First-principles data

PBEsol ΔSCF on r2SCAN+rVV10 geometries run on amorphous SiO2 with 4.1 OH per nm², F atom (in a molecule with no bond to the surface; bonded to Cl; accepting an H bond from O; one of 2 alike) of intact adsorbed ClF3, coverage 0.69 per nm² (remark: its lab check passed, but had no case like this; one small patch, and a learned potential made the glass; the surface is metastable, as it has a lower form) finished: F 1s BE (vs. E_vac of the adsorbate-free surface, one-point calibration to experiment) = 690.96 eV
PBEsol ΔSCF on r2SCAN+rVV10 geometries run on surface-hydroxylated m-HfO₂(1̄11) (2.3 OH_t and 2.3 OH_br per nm²), F atom (in F5W; bonded to W, and to Hf of the surface; F-W 2.10 Å, F-surface Hf 2.13 Å; one of 2 alike) of the adsorbed product of the step O-H* + WF6 → O-WF5* + HF, coverage 0.76 per nm² (remark: its lab check passed, but had no case like this; the product may have lower forms) finished: F 1s BE (vs. E_vac of the adsorbate-free surface, one-point calibration to experiment) = 689.86 eV
r2SCAN ΔSCF on r2SCAN+rVV10 geometries run on Mo(110)-(2×1)-O (θ = 1/2, 3-fold hollow sites), F atom (bonded to C, and to Mo of the surface; one of 3 alike) of intact adsorbed hexafluorobutadiene, coverage 0.89 per nm² (remark: its lab check passed, but had no case like this; a bond of the surface opens) finished: F 1s binding energy (referenced to the Fermi level, calibrated to one measured line) = 685.91 eV
RPBE ΔSCF on r2SCAN+rVV10 geometries run on bare NiSi(010), in the setting Pnma, whose b is the shortest axis, F atom (bonded to C) of intact adsorbed CF, coverage 0.89 per nm² (remark: its lab check passed, but had no case like this; the thin slab distorts; the surface is metastable, as it has a lower form; a bond of the surface opens) finished: F 1s binding energy (referenced to the Fermi level, calibrated to one measured line) = 685.05 eV
HSE06 ΔSCF on r2SCAN+rVV10 geometries run on β-Si3N4(0001) with 6.0 NH2 and 6.0 NH per nm², F atom (bonded to Si; F-Si 1.65 Å; one of 2 alike) of intact adsorbed SiF4, coverage 0.67 per nm² (remark: its lab check passed, but had no case like this) finished: F 1s BE (vs. E_vac of the adsorbate-free surface, one-point calibration to experiment) = 689.43 eV
HSE06 ΔSCF on r2SCAN+rVV10 geometries run on fluorine-passivated Si(100)-2×1 surface with a single F on every dimer atom, surface F atom (bonded to Si, and to Hf of the adsorbate; level with the adsorbate-free surface's top heavy atom; one of 2 alike) beside reacted HfCl4 (split into Cl3FHf (with F from the slab, on F) and Cl (on Si)), coverage 0.85 per nm² (remark: its lab check passed, but had no case like this; other products may be lower) finished: F 1s BE (vs. E_vac of the adsorbate-free surface, one-point calibration to experiment) = 692.09 eV
HSE06 ΔSCF on r2SCAN+rVV10 geometries run on hydroxylated α-Al2O3(0001), with 15.3 bridging OH per nm², F atom (bonded to Sn; one of 2 alike) of intact adsorbed SnF4, coverage 0.73 per nm² (remark: its lab check passed, but had no case like this; at best metastable, as a reacted form is lower; a bond of the surface opens) finished: F 1s BE (vs. E_vac of the adsorbate-free surface, one-point calibration to experiment) = 688.10 eV
r2SCAN ΔSCF on r2SCAN+rVV10 geometries run on bare Co(0001) surface, F atom (bonded to 3 Co of the surface; one of 2 alike) of reacted F2 (split into 2 × F (on Co)), coverage 1.19 per nm² (remark: its lab check passed, but had no case like this; other products may be lower) finished: F 1s binding energy (referenced to the Fermi level, calibrated to one measured line) = 683.75 eV
r2SCAN ΔSCF on r2SCAN+rVV10 geometries run on InGaZnO₄ (amorphous, bare surface), F atom (bonded to B, and to Zn of the surface) of intact adsorbed BF3, coverage 0.86 per nm² (remark: its lab check passed, but had no case like this; one small patch, and a learned potential made the glass) finished: F 1s BE (vs. E_vac of the adsorbate-free surface, one-point calibration to experiment) = 691.74 eV
r2SCAN ΔSCF on r2SCAN+rVV10 geometries run on AlN(0001) surface with three F atoms per four surface Al atoms, surface F atom (bonded to 2 Al; 0.5 Å below the surface's top heavy atom; one of 6 alike) (remark: its lab check passed, but had no case like this; the slab has an unscreened polarization field) finished: F 1s CEBE (vs. vacuum, calibrated to one measured line) = 692.13 eV
PBEsol ΔSCF on r2SCAN+rVV10 geometries run on (111) surface of iridium with 25% of its fcc hollows occupied by oxygen in a 2×2 superstructure, F atom (bonded to Ir of the surface; accepting an H bond from O) of reacted HF (split into F (on Ir) and H (on O)), coverage 0.98 per nm² (remark: its lab check passed, but had no case like this; other products may be lower) finished: F 1s binding energy (referenced to the Fermi level, calibrated to one measured line) = 682.65 eV
PBEsol ΔSCF on r2SCAN+rVV10 geometries run on clean CoSi₂(111) with the surface stacking sequence Si/Co/Si, F atom (bonded to Si of the surface) of adsorbed atomic F, coverage 0.91 per nm² (remark: its lab check passed, but had no case like this) finished: F 1s binding energy (referenced to the Fermi level, calibrated to one measured line) = 684.64 eV
RPBE ΔSCF on r2SCAN+rVV10 geometries run on bare W(110) surface, F atom (in F3Si; bonded to Si, and to W of the surface; one of 2 alike) of reacted SiF4 (split into F3Si (on W) and F (on W)), coverage 0.88 per nm² (remark: its lab check passed, but had no case like this; other products may be lower) finished: F 1s binding energy (referenced to the Fermi level, calibrated to one measured line) = 685.71 eV
PBEsol ΔSCF on r2SCAN+rVV10 geometries run on bare C54-TiSi2(001), F atom (bonded to C, and to Ti of the surface) of intact adsorbed hexafluoroacetylacetone (enol), coverage 0.64 per nm² (remark: its lab check passed, but had no case like this; the thin slab distorts; the surface is metastable, as it has a lower form) finished: F 1s binding energy (referenced to the Fermi level, calibrated to one measured line) = 688.26 eV
RPBE ΔSCF on r2SCAN+rVV10 geometries run on bare Ru(0001), F atom (in F5Mo; bonded to Mo, and to Ru of the surface; F-Mo 2.11 Å, F-surface Ru 2.16 Å; one of 2 alike) of the adsorbed product of the step MoF6 → MoF5* + F*, coverage 0.99 per nm² (remark: its lab check passed, but had no case like this; the product may have lower forms) finished: F 1s binding energy (referenced to the Fermi level, calibrated to one measured line) = 683.32 eV
r2SCAN ΔSCF on r2SCAN+rVV10 geometries run on bare RuAl(110), F atom (bonded to Al and Ru of the surface; one of 2 alike) of reacted CF3 (split into CF (on Ru) and 2 × F (on Al and Ru)), coverage 1.00 per nm² (remark: its lab check passed, but had no case like this; other products may be lower) finished: F 1s binding energy (referenced to the Fermi level, calibrated to one measured line) = 684.30 eV